DFT results

IrCp(CO)2 adsorbed on Ir(100) by rev-vdW-DF2 (remark: an adsorbate's ring lies on the surface, and has nearly left its metal) -> shortest bond from adsorbate Ir to surface Ir 2.62 Å, shortest bond from adsorbate C to surface Ir 1.98 Å, longest Ir-C bond length within the adsorbate 2.07 Å, longest C-C bond length within the adsorbate 1.50 Å, longest C-O bond length within the adsorbate 1.18 Å